PBE0-D3(BJ) run on gaseous ZrF3(OH) finished: dipole moment = 2.59 D, HOMO energy = -10.29 eV, theoretical HOMO-LUMO gap = 9.57 eV, zero-point energy = 47.8 kJ/mol, standard entropy at 298 K = 351 J/(mol K), harmonic wavenumber of the strongest infrared band = 665 cm-1
DFT (PBEsol) run on antimony cluster containing 6 atoms, supported on molybdenum(110), most stable structure located, not reacted with the substrate (remark: the same calculation in r2SCAN+rVV10 missed its lab check; a larger cell may hold a lower, longer shape) finished: energy to detach one atom as an isolated adatom = -0.08 eV
r2SCAN meta-GGA run on monoclinic HfO2 in P21/c, F on O's site next to Sn on Hf's site, charge +1, on the O site with 3 Hf at 2.04 to 2.14 Å (remark: such values missed their lab check, which had only other elements; the frozen core may make Hf's shifts 10 to 20% too large) finished: initial-state Hf 4f binding-energy shift from the perfect crystal (one atom 2.6 Å from the defect's centre) = 0.37 eV, initial-state Hf 4f binding-energy shift from the perfect crystal (one atom 2.7 Å from the defect's centre) = 0.49 eV
rev-vdW-DF2 run on dissociation of adsorbed CHCHN into adsorbed CCHN and H on the Al/Ni-terminated NiAl(110) surface (remark: not checked against measurements) finished: reaction energy (each species adsorbed separately) = 0.50 eV
ωB97M-V//ωB97X-D3(BJ) run on the gas-phase ion-pair formation e⁻ + TaCl4(NC4H8) → TaCl3(NC4H8)⁺ + Cl⁻ + e⁻, ligand: pyrrolidino (remark: not checked against measurements) finished: thermochemical threshold energy at 0 K = 6.58 eV
ωB97M-V//PBE0-D3(BJ) run on gas-phase reaction Sc(OiPr)3 → Sc(OH)(OiPr)2 + propene (remark: not checked against measurements) finished: reaction enthalpy at 298 K = 63.8 kJ/mol, Gibbs energy of reaction at 298 K and 1 bar = 10 kJ/mol, Gibbs energy of reaction at 500 K and 1 bar = -29 kJ/mol, Gibbs energy of reaction at 700 K and 1 bar = -68 kJ/mol
DD-r2SCAN run on diamond-cubic germanium in #227, vacancy, energetically preferred configuration in each charge state (remark: the spin is unsure) finished: relaxation volume (charge 0) = -19.6 Å³, slope of the formation energy with tensile biaxial strain in the (001) plane (charge 0, minimum over orientations) = 38 meV/%, slope of the formation energy with tensile biaxial strain in the (001) plane (charge 0, maximum over orientations) = 277 meV/%, slope of the formation energy with tensile strain under uniaxial stress along [110] (charge 0, minimum over orientations) = 19 meV/%, slope of the formation energy with tensile strain under uniaxial stress along [110] (charge 0, maximum over orientations) = 136 meV/%
RPBE//rev-vdW-DF2 run on the reaction Ru(CH3C(O)CC(CH3)O)(acac)* → Ru(acac)* + CH3C(O)CC(CH3)O* on Al-terminated RuAl(100), acac: acetylacetonate (remark: the barrier may be far too high, as the path may not begin at the reactant's lowest pose) finished: activation barrier from the adsorbed reactant = 2.05 eV
PBE0-D3(BJ) run on gas-phase reaction La(SH)3 → La(SH)2 + SH finished: La-S distance to the leaving ligand in the reactant = 2.685 Å, total Wiberg-Mayer bond order to the leaving ligand = 1.07, relaxed force constant of the bond that breaks = 134 N/m, Bader charge on the leaving ligand in the reactant = -0.65 e, electronic dissociation energy to unrelaxed fragments = 400 kJ/mol
optB88-vdW//rev-vdW-DF2 run on c-C(CH2CH3)CH2CH2CH2CH/Ni(111) (remark: the same calculation in rev-vdW-DF2 missed its lab check) finished: adsorption energy (negative if bound) = -1.07 eV, formation energy (against CH4(g) and H2(g)) = 4.81 eV
PBEsol ΔSCF on r2SCAN+rVV10 geometries run on Si(100)-(2×1) with two F atoms per dimer, one at each end, surface Si atom (bonded to F and 2 Si, and to O of the adsorbate; 1.4 Å below the adsorbate-free surface's top heavy atom; Si-F 1.61 Å, Si-Si 2.35 Å, Si-adsorbate O 1.65 Å) beside reacted H2O2 (split into 2 × OH (on Si)), coverage = 0.85/nm2 (remark: other products may be lower) finished: core-level Si 2p3/2 binding energy (from the vacuum level of the adsorbate-free surface, calibrated to one measured line) = 107.59 eV, core-level Si 2p3/2 binding-energy shift (relative to the substrate's own line) = 1.96 eV
DLPNO-CCSD(T)/CBS//B3LYP-D4 plus ωB97M-V/SMD solvation run on the aqueous reaction CH3COOH + In(OH)2(PH2)(H2O) → In(OH)2(OC(O)(CH3))(H2O) + PH3, undissociated molecules at 1 mol/L in pure water, no explicit solvent (remark: checked against only a few measurements) finished: Gibbs energy of reaction at 25 °C = 1.8 kJ/mol
rev-vdW-DF2//r2SCAN+rVV10 run on (0001) surface of rhenium carrying 3.8 Cl per nm² on the terrace, etch step *ReCl3 + *Cl → ReCl4(g) (the Re is an adatom, and takes Cl from the terrace), periodic surface cell, 1.05 nm² in area (remark: not checked against measurements; the path was followed in a higher electronic state) finished: reaction energy (to the adsorbed products, before desorption) = 0.43 eV
r2SCAN+rVV10 run on Cr single atom on pristine 1T-phase HfS2 monolayer, free-standing, relaxed adsorption geometry (remark: this method missed its lab check) finished: distance from the sheet's mid-plane = 2.32 Å
RPBE run on Ru adatom on bare TiN(111), Ti-terminated (remark: the same calculation in r2SCAN+rVV10 missed its lab check on metal adatoms; the program warned about an electronic state; the slab's magnetism may be an artefact) finished: adsorption energy from the free atom (negative if bound) = -5.989 eV
r2SCAN ΔSCF on r2SCAN+rVV10 geometries run on amorphous SiO2 surface at a coverage of 4.1 OH per nm², Si atom (in C7H8OSi; bonded to O and C, and to 2 O of the surface) of the adsorbed product of the step O-H* + O-SiPh(OMe)2* → (O)2SiPh(OMe)* + MeOH (earlier: SiPh(OMe)3 binds at O-H and loses OMe as MeOH), coverage = 0.69/nm2 (remark: not checked against measurements; one small patch, and a learned potential made the glass; the surface is metastable, as it has a lower form; the product may have lower forms) finished: core-level Si 2p3/2 binding-energy shift (relative to Si bonded to 3 O and C in gaseous SiPh(OMe)3) = 0.96 eV, initial-state part of the Si 2p3/2 shift (relative to Si bonded to 3 O and C in gaseous SiPh(OMe)3) = 1.60 eV, final-state (screening) part of the Si 2p3/2 shift (relative to Si bonded to 3 O and C in gaseous SiPh(OMe)3) = -0.64 eV
r2SCAN+rVV10 run on initially bare cubic TaN(100), after replacing 1.3 N per nm² by 3 F each, periodic surface cell, 0.77 nm² in area (remark: from a provisional projection; r2SCAN+rVV10's magnetism here may be an artefact; the starting surface has a lower form) finished: mean F-Ta ICOHP (added F bonded to 1 Ta) = -6.62 eV, mean F-Ta bond order ICOBI (added F bonded to 1 Ta) = 0.74
RPBE ΔSCF on r2SCAN+rVV10 geometries run on bare CoSi2(111), ending in a Si-Co-Si trilayer, C atom (bonded to 2 O, and to Co of the surface) of intact adsorbed CO2, coverage 0.91 per nm² (remark: its lab check passed, but had no case like this) finished: core-level C 1s binding energy (from the Fermi level, calibrated to one measured line) = 286.49 eV
ωB97X-D3(BJ) run on gaseous CHBrI, name: bromoiodomethyl radical finished: C-H distance = 1.080 Å, C-Br distance = 1.843 Å, C-I distance = 2.030 Å, Br-C-H angle = 117 degrees, Br-C-I angle = 121 degrees, H-C-I angle = 119 degrees
r2SCAN meta-GGA run on a-InGaZnO (In:Ga:Zn = 1:3:2), Ga atom (neighbours O at 1.80, 1.81, 1.89 and 1.89 Å; nearest metal Ga at 3.09 Å; 2.49 Å from the defect) at interstitial H (charge 0; as H on metal; nearest metals Zn at 1.9 Å, Zn at 2.5 Å, Ga at 2.5 Å, Zn at 2.7 Å and Ga at 3.0 Å) (remark: a learned potential made the glass; the structure isn't a minimum in HSE06; this method's Ga and In couplings were 30 to 70% too small in two measured radicals; the isotropic part lacks core polarization; this form is never the stable one in HSE06) finished: isotropic ⁶⁹Ga hyperfine coupling = -46.0 MHz, principal ⁶⁹Ga hyperfine value (smallest in size) = -45.0 MHz, principal ⁶⁹Ga hyperfine value (middle in size) = -45.9 MHz, principal ⁶⁹Ga hyperfine value (largest in size) = -47.3 MHz
r2SCAN+rVV10 run on initially bare bixbyite In2O3(111), after replacing 0.6 O per nm² by S, periodic surface cell, 1.78 nm² in area finished: highest occupied level of the slab's upper half (relative to vacuum) = -6.63 eV, lowest unoccupied level of the slab's upper half (relative to vacuum) = -5.19 eV
TASK run on Si vacancy with added H near the interface of SiO2 on the polar faces of 4H-SiC, 3.2 Å from the SiO2/4H-SiC(0001) Si-face interface (interface 1), on the 4H-SiC side (remark: one site in one model; a metastable level in HSE06; a broken-symmetry spin state; the same calculation in HSE06 missed its lab check) finished: transition level above valence band of 4H-SiC (0/-1) = 1.03 eV
r2SCAN-D4//ωB97X-D3(BJ) run on the gas-phase dissociative electron attachment e⁻ + CF3Cl → CF3 + Cl⁻ (remark: not checked against measurements) finished: thermochemical threshold energy at 0 K = 0.01 eV
r2SCAN-D4//ωB97X-D3(BJ) run on reaction GeCl2(PH3)(g) + e⁻ → GeCl2⁺(g) + PH3(g) + 2e⁻ (remark: not checked against measurements) finished: thermochemical threshold energy at 0 K = 10.44 eV
ωB97M-V/C-PCM//B3LYP-D4 run on the aqueous cleavage of the In-O bond of [In(OH)3-OSi(OH)3]⁻ (a cluster model of a silicate of In) by F⁻, 3 further explicit waters, etchant at 1 mol/L, a path on which the metal first binds the new group (remark: this method missed its lab check; continuum solvation is poor at so high a charge; includes the metal's uptake of water; the metal may hold too few waters; forms with a further bridge, which can be much lower, were left out) finished: Gibbs energy of the reactant complex relative to the separated reactants (25 °C) = 4.9 kJ/mol, Gibbs energy of the first transition state relative to the separated reactants (In-F forms, 25 °C) = 17.6 kJ/mol, Gibbs energy of the first intermediate relative to the separated reactants (with the bond whole and a new group other than water on the metal, 25 °C) = -5.7 kJ/mol, Gibbs energy of the second transition state relative to the separated reactants (2 H transfers, 25 °C) = 23.3 kJ/mol, Gibbs energy of the second intermediate relative to the separated reactants (with the bond whole and a new group other than water on the metal, 25 °C) = 15.0 kJ/mol, Gibbs energy of the third transition state relative to the separated reactants (In-O breaks, 25 °C) = 20.6 kJ/mol
r2SCAN meta-GGA run on CuAu-I ordered In0.5Ga0.5As, Na in an interstitial position, atomically ordered alloy, minimum-energy site along the migration pathway (remark: a rival form or path lies close; not checked against measurements) finished: lowest principal value of the elastic dipole (positive if it expands the crystal) (charge +1, Fermi level at the valence band top) = 4.6 eV, middle principal value of the elastic dipole (positive if it expands the crystal) (charge +1, Fermi level at the valence band top) = 8.0 eV, highest principal value of the elastic dipole (positive if it expands the crystal) (charge +1, Fermi level at the valence band top) = 8.0 eV
r2SCAN ΔSCF on r2SCAN+rVV10 geometries run on Ru(0001) surface with a monolayer of hydrogen adsorbed at fcc hollow sites, F atom (bonded to 3 Ru of the surface) of reacted XeF2 (split into Xe (with no bond to the surface), F (on Ru) and HF (with H from the slab, with no bond to the surface)), coverage = 0.99/nm2 (remark: not checked against measurements; other products may be lower) finished: core-level F 1s binding-energy shift (relative to F bonded to Xe in gaseous XeF2, after adding the adsorbate-free surface's work function) = -3.39 eV, initial-state part of the F 1s shift (relative to F bonded to Xe in gaseous XeF2, after adding the adsorbate-free surface's work function) = -0.01 eV, final-state (screening) part of the F 1s shift (relative to F bonded to Xe in gaseous XeF2, after adding the adsorbate-free surface's work function) = -3.38 eV
PBEsol (partly with r2SCAN force constants) + T-matrix and Boltzmann transport run on ZnInGaO4 (indium gallium zinc oxide) in #160, Al atom occupying a Zn lattice site, modeled as ordered, q = +1 defects at 1E20/cm³, no phonon scattering by electrons or holes (remark: the same calculation in r2SCAN missed its lab check on dopants that give free carriers; the defect's scattering is probably a little low; the real, disordered material conducts heat much less well) finished: mean phonon-defect scattering rate (0.5 THz) = 0.010 ns⁻¹, mean phonon-defect scattering rate (1 THz) = 0.16 ns⁻¹, mean phonon-defect scattering rate (1.5 THz) = 0.99 ns⁻¹, mean phonon-defect scattering rate (2 THz) = 4.2 ns⁻¹, mean phonon-defect scattering rate (3 THz) = 19 ns⁻¹, mean phonon-defect scattering rate (4 THz) = 36 ns⁻¹
B3LYP-D4/C-PCM with 12 explicit outer waters run on water-solvated [Ti(C5H8NO2)(OH)3(H2O)] complex, octahedral, singlet, ligand bound by 1 amine N and 1 carboxyl O; ligand, in any protonation state: L-prolinate finished: mean bond length from Ti to the ligand's carboxyl O = 2.048 Å, mean bond length from Ti to the ligand's amine N = 2.265 Å, mean bond length from Ti to hydroxide = 1.848 Å, mean bond length from Ti to water = 2.184 Å, number of hydrogen bonds donated to the outer waters = 4, number of hydrogen bonds accepted from the outer waters = 6
BEEF-vdW on rescaled rev-vdW-DF2 geometries run on B_Co in CoSi(100) (Co/Si-terminated, site depth 4.3 Å), relaxed B position: off-site (remark: the same calculation in rev-vdW-DF2 missed its lab check on pure metals; the clean slab may be magnetic) finished: substitution energy (B taken from gaseous BH3 minus 3/2 H2, Co returned to ferromagnetic solid Co) = 2.52 eV
LAK on r2SCAN geometries run on a-InGaZnO (In:Ga:Zn = 4:2:3), O atom (bonded to 1 In, 2 Ga and 1 Zn; to 2 In, 2 Ga and 1 Zn without the defect; 2.80 Å from the defect) at an O vacancy holding one H (charge -1; as H on metal; the missing O was bonded to 2 In and 1 Ga; nearest metals Ga at 1.7 Å, In at 2.1 Å, Zn at 2.7 Å, In at 3.4 Å and Zn at 3.5 Å) (remark: such values missed their lab check; a learned potential made the glass; it may ionize in a larger cell; metals trap two of the electrons, and in HSE06 such forms are almost never as stable as charge +1; includes a lasting rearrangement of the glass) finished: quadrupole coupling C_Q of ¹⁷O = -3.64 MHz
r2SCAN meta-GGA run on wurtzite gallium nitride, Zr in an interstitial position, minimum-energy geometry along the jump path (remark: a rival form or path lies close; a doubtful electronic state; not checked against measurements) finished: relaxation volume (charge +2, Fermi level at the valence band top) = 25.6 Å³, relaxation volume (charge +2, Fermi level at the conduction band bottom) = 37.1 Å³